First-principles data

Within PET-MAD-S 1.6 (machine-learned potential), cubic ScYF₆ in No. 225 is found to have a Hill-averaged shear modulus GH of 34.71 GPa, a Young's modulus (Voigt–Reuss–Hill average) of 91.80 GPa, a highest zone-center phonon frequency of the computed cell of 618.1 cm^-1 and a Voigt-Reuss-Hill Poisson ratio ν_VRH of 0.322.
tetragonal BiLiPd₂ in No. 123 was studied in DFT-PBEsol, where its unit cell dimension a equals 3.405 Å, its cell parameter along the c axis equals 5.896 Å, its calculated density equals 10.42 g/cm^3, its average distance from each atom to its closest neighbor equals 2.781 Å and its shortest interatomic distance d_min equals 2.737 Å.
Within DFT-PBEsol, a slab cut parallel to the (11-20) plane of ordered In₀.₅Al₀.₅N (~8 Å thick, indexed on the ordered crystal's axes) is found to have a unit cell dimension a of 5.442 Å, a unit-cell parameter b of 5.723 Å, an average distance from each atom to its closest neighbor of 1.918 Å and a vertical height h between the lowest and highest atoms of 6.987 Å.
monoclinic TiGeSi in No. 15 was studied in PET-OMat-S (machine-learned potential), where its E_f equals -0.47 eV atom⁻¹.
A (10-10) slab of trigonal Mo₂W in No. 164 (15.3 Å thick film) was studied in DFT (LDA), where its average distance from each atom to its closest neighbor equals 2.610 Å, its slab thickness between the outermost nuclei equals 13.65 Å and its shortest interatomic distance d_min equals 2.493 Å.
orthorhombic GaIn₂AlAs₂P₂ in No. 35 was studied in PBEsol+D3(BJ), where its E_mix (ref. AlIn₂GaAs₄ and AlIn₂GaP₄, both P-42m) equals 5.571 meV atom⁻¹.
Y6FeCu3 in P-6 was studied in PBE+rVV10L, where its calculated bandgap energy equals 0.00 eV.
rhombohedral ordered Sn₀.₅Ge₀.₁₂₅Si₀.₃₇₅ in No. 160 (+1% biaxial strain in the (0001) plane) was studied in DFT-PBE, where its density of electronic states g(E) within roughly 0.4 eV on either side of the Fermi level equals 0.191 states/eV per atom.
Within PBE+D3(BJ), the (10-10) surface of Al2GaB3N3P3 in P31m (9.6 Å film) is found to have an ionisation energy of 5.25 eV.
hexagonal ordered Ta₀.₅Nb₀.₅N in No. 174 was studied in DFT-PBEsol, where its density of electronic states g(E) within roughly 0.4 eV on either side of the Fermi level equals 0.123 states/eV per atom.
Within DFT-PBE, a slab cut parallel to the (010) plane of Cu₂Ni (around 7 angstroms thick, outermost copper swapped out for aluminum) is found to have a density of electronic states g(E) within roughly 0.2 eV on either side of the Fermi level of 0.502 states/eV per atom.
An Al-on-Sn substitution (Al_Sn) in a sheet of ordered Sn₀.₅Ge₀.₅S (x_Al = 25%) was studied in HSE06@PBE (remark: doubtful), where its calculated largest energy gap near the Fermi level equals 0.650 eV.
Within PW91, orthorhombic PbSiO₄ in No. 31 (remark: doubtful: it includes the strain energy of another functional's geometry) is found to have an E_f of -1.50 eV atom⁻¹.
A (10-10) slab of α-Hf (5.5 Å thick film) was studied in DFT-PBE, where its density of electronic states g(E) within roughly 0.2 eV on either side of the Fermi level equals 1.454 states/eV per atom.
orthorhombic Ti₆MoZrS₁₆ in No. 71 was studied in DFT (r2SCAN), where its calculated bandgap energy equals 0.00 eV.
Within PET-MAD-S 1.6 (machine-learned potential), monoclinic NbTaAsP in No. 7 is found to have a lowest zone-center optical phonon frequency (negative if imaginary) of 110.1 cm^-1.